Computed values

We ran HSE06 hybrid DFT on a Eu_Ba center in BaPtGaSn₂ in I4mm (1/5 substitution) and found that its density of electronic states g(E) within roughly 0.4 eV on either side of the Fermi level is 0.293 states/eV per atom, its spin polarisation of the electronic states near the Fermi level is -0.18 %, its cell spin magnetic moment is 7.006 μB and its highest spin magnetic moment among all atomic sites is 7.002 μB.
When PtCuZn₃ in C2/c is calculated with r2SCAN meta-GGA, the volume is 13.5 Å^3/atom.
We ran r²SCAN+D3(BJ)-ATM on a Hᵢ⁰ center in MgZn₂WO₆ in R3 (40 atoms per supercell) and found that its cell spin magnetic moment is 1 μB and its highest spin magnetic moment among all atomic sites is 0.423 μB.
We ran DSH on Al2Ga4P5As in P1 and found that its theoretical band gap is 2.33 eV.